trigonal LuHBrI (space group P3m1) by LDA (VWN) (remark: doubtful: it includes the strain energy of another functional's geometry) -> energy measured from that of the P-3m1 ordering with an unlike-pair fraction of 10% 0.061 meV atom⁻¹
trigonal ZrNbCAs (space group P-3m1), 15% unlike-species pairs, P-3m1 ordering by r2SCAN+rVV10 (remark: doubtful: it includes the strain energy of another functional's geometry) -> energy measured from that of the P-3m1 ordering with an unlike-pair fraction of 10% 25.31 meV atom⁻¹